First-principles data

r²SCAN gives the (010) surface of Ti3SnO8 [Immm] a γ_surf of 0.7 J m⁻².

HSEsol gives Cd8Mg15BaTe8Se16 [P1, no. 1] a calculated energy gap including spin-orbit interaction of 2.46 eV, a volumetric mass density of 4.40 g/cm3 and a decomposition energy (negative if stable) of 79 meV/atom.

r²SCAN predicts that inverse perovskite InSm3N has an E_form of -1.1 eV/atom.

r²SCAN gives Nb8MgSr15O24N8 [Cm, no. 8] a net magnetization of 0.0 μB/atom.

r²SCAN predicts that Al4Au3Zr2(101) surface [Cmce, no. 64] has a γ_surf of 1.5 J m⁻².

r²SCAN+rVV10 predicts that Li2SnI6 [P-31c] (remark: with most of the surface rearranged) has a Wulff-averaged surface energy of 0.17 J m⁻², a proportion of the equilibrium particle surface occupied by the dominant facet type of 51 %, a flatness of the equilibrium crystal shape of 1, an equilibrium crystal shape (ECS) elongation of 1.004, an equilibrium crystal shape (ECS) sphericity Ψ of 0.92 and an energy of formation of a 5 nm nanocrystal of -0.733 eV/atom.

r²SCAN+U predicts that Ba2Ga2Ti4O13 [C2/m] has an incompressibility of 146 GPa.

HSE06 gives MgCd7O8 [P3m1] an E_form of -1.2 eV/atom.

r²SCAN gives Ga6Zr5Sc5(100) surface [Amm2, no. 38] a γ_surf of 1.6 J m⁻².

HSE06 gives InSrI3 [Cmcm, no. 63] a calculated energy band gap of 3.5 eV.

r²SCAN gives the (10-10) surface of Ti3SiN2 [P63/mmc] (remark: on (10−10), O next to Ti, H to Si and Ti) a r2SCAN H2O* dissociation barrier of 0.57 eV, a r2SCAN dissociative adsorption energy of H2O (adjacent fragments) of -1.20 eV and an energy of the H2O dissociation transition state with the r2SCAN functional of -0.183 eV.

r²SCAN gives hydrogen at an interstitial site in Y4Si3 [I-43d, no. 220] an E_b of one added H atom of 0.01 eV, a ΔV on adding one H atom of 2.9 Å^3 and a total magnetic moment of the cell with one extra H atom relative to the pristine cell of 0.00 Bohr magnetons.

r²SCAN+rVV10 gives In3Ba12O4 [Im-3, no. 204] a V/N of 35 Å^3/atom.

r²SCAN+rVV10 gives AlAgP2S6 [C2, no. 5] an incompressibility of 36 GPa.

r²SCAN predicts that Cu4SrAs2(10-17) surface [R-3m, no. 166] has a ΔE_ads of undissociated H2 at the r²SCAN level of -0.10 eV.

revTPSS gives C40 NbGe2 a net magnetization of 0.0 μB/atom.